Simulation summary

According to r2SCAN meta-GGA, helium at an interstitial site in rhodium silicide (RhSi) (Pnma, no. 62) (most stable position, He coordination: 4 Si + 5 Rh) has a shortest He-Si interatomic distance of 2.01 Å, a shortest He-Rh interatomic distance of 2.36 Å and a d(He–nearest ideal Si site) of 1.86 Å.